DFT results

When monoclinic Bi7 Ga1 O28 Si8 in C2, No. 5 is calculated with r²SCANh, the calculated band gap is 3.66 eV.
We ran r²SCAN+rVV10 on orthorhombic K3 Nb1 Se4 in Pnma, No. 62 and found that its calculated band gap is 2.14 eV.